Calculated properties

formula  space group  case  functional  remark  result  observed
NiFe  P6̄m2  -  PBE  -  electronic density of states near the Fermi level (within about 0.2 eV) 0.880 states/eV per atom; Fermi-surface average of vF 3.335 10⁵ m/s; spin polarization P close to the Fermi level -57.99 %; largest atomic spin magnetic moment 2.487 Bohr magnetons  Fe0.5Ni0.5 (alloy, Fm-3m): ordered moment 2.6 μB (for Fe, neutron diffraction and magnetometry)
Ge₅S₂Te₃  Cm  Al_Ge (site 5 of 5), 20% Al  LDA  -  calculated energy of the lowest unoccupied state relative to the highest occupied state 0.000 eV  -
Ga₂AlSb₃  C222₁  (110) surface, 11.6 Å film  r2SCAN+D3(BJ)-ATM  doubtful: it includes the strain energy of another functional's geometry  γ_surf 1.1 J/m²  -
Ti₄Ga₃Al  Pmmm  Pb_Ga (site 1 of 3), 1 in 12  PBE  -  electronic density of states near the Fermi level (within about 0.4 eV) 0.725 states/eV per atom  -
Co₂PtNi₂  R3m  -  MACE-MPA-0 (machine-learned potential)  -  ΔHf 0.0 eV/atom  -
AuCu5  -  (001) film, about 13 Å thick ({111} on the underlying cubic axes), with Zn for the outermost Cu  LDA  -  workfunction 4.7 eV  -
BaSe₂  C2/c  (010) surface, 9.6 Å film  r2SCAN+D3(BJ)  -  γ_surf 0.7 J/m²  -
corundum-type In₂O₃  R3̄c  (101̄1) surface, 6.9 Å film  PBEsol  doubtful: it includes the strain energy of another functional's geometry  γ_surf 0.9 J/m²  -
TaWN₂  P3m1  (112̄0) surface, 9.1 Å film  PET-OMat-S (machine-learned potential)  -  γ_surf 1.0 J/m²  -
C54-TiSi₂  -  Bᵢ⁰, 36-atom cell  PBEsol  -  electronic density of states near the Fermi level (within about 0.4 eV) 0.310 states/eV per atom  -
WNbO₄  P6̄m2  Nb_W⁰, 24-atom cell  PBE+D3(BJ)  -  average outward displacement of the defect's nearest neighbors 0.029 Å; maximum host-atom displacement 0.042 Å  -
CdZn5S5O  P3m1  -  SevenNet-0 (machine-learned potential)  -  C44 22.01 GPa; Hill-averaged Poisson ratio 0.349; polycrystalline longitudinal sound velocity 4.751 km/s; transverse sound velocity vt of the polycrystalline aggregate 2.289 km/s; ΘD (elastic) 283.4 K  -
TiGeSi  C2/c  (001) surface, 10.8 Å film  PBE  -  workfunction 3.9 eV  -
Ge₃C  P3m1  (112̄0) surface, 3.6 Å film  PBE  -  ionization energy 4.6 eV  -
VTaTe₄  P2/m  two-dimensional crystal, 1 layer  PBE+D3(BJ)  -  average nearest-neighbour interatomic distance 2.726 Å; thickness between the outermost atoms 3.625 Å; a 3.598 Å; b lattice parameter 6.266 Å  -
cuprite (Cu₂O)  -  (111) surface, 5.0 Å film  PBE+U  -  EA 4.4 eV  Cu2O (Pn-3m): electron affinity 3.1 eV (approximate value)